Computed values

1. CoMn (P$\bar{3}$m1): DFT-HSE06 density of states within about 0.4 eV of the Fermi level 0.220 states/eV per atom, spin polarisation near the Fermi level -1.81 %, largest spin moment on one atom 3.974 μB